InGaZnO4 (amorphous, quench rate = 270 K/ps), O atom (bonded to 2 In and 2 Zn; 3.20 Å from the defect) at an O vacancy (charge +2; the missing O was bonded to 1 In and 2 Ga; nearest metals Ga at 2.1 Å, In at 2.2 Å, Ga at 2.4 Å, Zn at 3.0 Å and Ga at 3.0 Å)
functional: r2SCAN
remark: such values missed their lab check; a learned potential made the glass; includes a lasting rearrangement of the glass
quadrupole coupling C_Q of ¹⁷O: 1.57 MHz
field-gradient asymmetry η: 0.81